{"compound": "magnesium tin oxide MgSn5O6", "space_group": "P4mm", "system": "(001)-plane biaxial strain: -0.75%", "method": "PBE+D3(BJ)", "mean electron mass [electron masses]": 0.35}
{"compound": "AlNb4C3 MAX phase", "method": "GGA-PBE", "density of states within about 0.4 eV of the Fermi level [states/eV per atom]": 0.296}
{"compound": "ordered InSe0.5S0.5", "space_group": "Pm", "system": "+2.4% biaxial strain parallel to (001), zero out-of-plane strain", "method": "HSE06@PBE", "calculated smallest direct gap [eV]": 0.763}
{"compound": "tungsten rhenium tin selenide WReSnSe6", "space_group": "Cm", "system": "+2% biaxial strain parallel to (001), zero out-of-plane strain", "method": "LDA", "remark": "doubtful", "density of states within about 0.2 eV of the Fermi level [states/eV per atom]": 0.357}